Computed values

The phosphorus-scandium pair (P_C–Sc_Si) in 4H-carborundum (on the quasi-cubic site of C and the quasi-cubic site of Si, net spin 1 μB at charge +1 and 0 μB at charge 0) was studied in r²SCAN (remark: such values missed their lab check), where its ΔE_rel at q = +1, initial geometry q = 0 equals 0.17 eV, its Huang–Rhys factor in charge state +1, starting from the geometry of charge state 0 equals 2.8, its accepting-mode phonon energy ħΩ for charge state +1, along the +1/0 configuration coordinate equals 41 meV, its ΔE_rel at q = 0, initial geometry q = +1 equals 0.29 eV, its Huang–Rhys factor in charge state 0, starting from the geometry of charge state +1 equals 4.5 and its accepting-mode phonon energy ħΩ for charge state 0, along the +1/0 configuration coordinate equals 53 meV.